DFT (PBEsol) predicts that trigonal Ta2W [P-3m1] has a density of states within about 0.2 eV of the Fermi energy of 1.102 states/eV per atom.

optB88-vdW gives cubic Ru2NbTi [Fm-3m] (remark: doubtful) a density of states within about 0.2 eV of the Fermi energy of 0.918 states/eV per atom.

DFT (PBEsol) predicts that orthorhombic LaSb2 [Cmcm] ((001) plane strained biaxially by +0.5%) has a density of states within about 0.2 eV of the Fermi energy of 0.512 states/eV per atom, a strain energy of 0.244 meV atom⁻¹ and a mean biaxial stress (tension positive) of 0.409 GPa.

revTPSS gives monoclinic ordered Zr0.25Ti0.75Si [Pm] a density of states within about 0.2 eV of the Fermi energy of 0.308 states/eV per atom.

PBE+SOC gives rhombohedral Hf4C3N [R-3m] ((0001) plane strained biaxially by +1%) a density of states within about 0.2 eV of the Fermi energy of 0.146 states/eV per atom.

PBEsol+SOC gives a sheet of MgSiTe3 a density of states within about 0.2 eV of the Fermi energy of 0.425 states/eV per atom.

DFT (r2SCAN) predicts that rhombohedral ordered Si0.5Sn0.5 [R3m] (remark: doubtful) has a density of states within about 0.2 eV of the Fermi energy of 0.076 states/eV per atom.

optB86b-vdW gives Ta3Nb2N5 [Amm2] a density of states within about 0.2 eV of the Fermi energy of 0.057 states/eV per atom.

DFT (LDA) gives hexagonal Mn2La2I [P-6m2] (under +4.5% shear between [1-100] and [0001]) (remark: doubtful: the cells may differ in a second way, such as a distortion that only some of them made, so their differences needn't come from the stated change) a density of states within about 0.2 eV of the Fermi energy of 0.644 states/eV per atom, a strain energy of -13.43 meV atom⁻¹ and a shear stress component of 1.491 GPa.

AM05 predicts that hexagonal ordered Hf0.5Zr0.5N [P-6m2] (under uniaxial strain of -0.5% in the [1-100] direction) has a density of states within about 0.2 eV of the Fermi energy of 0.271 states/eV per atom.

optB88-vdW predicts that tetragonal HfTiCN [P4/mmm] has a density of states within about 0.2 eV of the Fermi energy of 0.290 states/eV per atom and a ⟨vF⟩ of 6.698 10⁵ m/s.

DFT (PBEsol) gives hcp Tc [P6_3/mmc] (+2.4% axial strain along [1-100] at fixed cross-section) a density of states within about 0.2 eV of the Fermi energy of 1.032 states/eV per atom, a ⟨vF⟩ of 4.868 10⁵ m/s and a uniaxial stress (tension positive) of 11.59 GPa.

DFT (LDA) predicts that trigonal CoNiMo2 [P3m1] (in the unit cell of Mo2RuCo) has a density of states within about 0.2 eV of the Fermi energy of 1.138 states/eV per atom, a ⟨vF⟩ of 2.806 10⁵ m/s, a spin polarisation of the electronic states near the Fermi level of -10.04 % and a largest local magnetic moment (spin contribution) of 0.867 Bohr magnetons.

DFT (LDA) predicts that ReMoO6 [P4mm] (+3% uniaxial strain along [100]) has a density of states within about 0.2 eV of the Fermi energy of 0.161 states/eV per atom.

DFT (PBE) predicts that a sheet of SnHfZr2Te8 (in-plane strain: -1.6%, biaxial) (remark: doubtful) has a density of states within about 0.2 eV of the Fermi energy of 0.304 states/eV per atom.

TPSS gives tetragonal NiCoRuSi6 [I4mm] (at 6 GPa) a density of states within about 0.2 eV of the Fermi energy of 0.336 states/eV per atom.

DFT (PBE) gives NiAs-type TiS (+1% axial strain along [0001] at fixed cross-section) a density of states within about 0.2 eV of the Fermi energy of 0.594 states/eV per atom, a ⟨vF⟩ of 2.656 10⁵ m/s, a strain energy of 1.260 meV atom⁻¹ and a uniaxial stress (tension positive) of 2.894 GPa.

DFT (PBEsol) predicts that hexagonal InTi2N [P6_3/mmc] has a density of states within about 0.2 eV of the Fermi energy of 0.564 states/eV per atom.

DFT (PBEsol) gives hexagonal ordered Sn0.5Ge0.5 [P6_3/mmc] (remark: doubtful: it relaxed to a cell whose proportions differ from the given one's by over 8%) a density of states within about 0.2 eV of the Fermi energy of 0.554 states/eV per atom and a ⟨vF⟩ of 10.20 10⁵ m/s.

DFT (PBE) gives rhombohedral CoFe3 [R-3m] (under uniaxial strain of -0.5% in the [11-20] direction) (remark: doubtful) a density of states within about 0.2 eV of the Fermi energy of 1.538 states/eV per atom, a spin polarisation of the electronic states near the Fermi level of 13.94 % and a strain energy of 0.267 meV atom⁻¹.

DFT (PBEsol) gives CoPtNi [P3m1] (-0.75% uniaxial strain along [11-20]) a density of states within about 0.2 eV of the Fermi energy of 1.151 states/eV per atom, a ⟨vF⟩ of 3.335 10⁵ m/s, a spin polarisation of the electronic states near the Fermi level of -69.91 %, a largest local magnetic moment (spin contribution) of 1.797 Bohr magnetons, a strain energy of 0.762 meV atom⁻¹ and a uniaxial stress (tension positive) of -2.701 GPa.

DFT (PBE) gives tetragonal AlFeLa2O6 [P4/mmm] a density of states within about 0.2 eV of the Fermi energy of 0.258 states/eV per atom and a spin polarisation of the electronic states near the Fermi level of -57.64 %.

DFT (PBE) gives rhombohedral Mn2FeAuO6 [R3] a density of states within about 0.2 eV of the Fermi energy of 0.324 states/eV per atom, a spin polarisation of the electronic states near the Fermi level of 99.94 % and a largest local magnetic moment (spin contribution) of 3.421 Bohr magnetons.

DFT (PBE) predicts that HfNb [C2/m] has a density of states within about 0.2 eV of the Fermi energy of 1.280 states/eV per atom.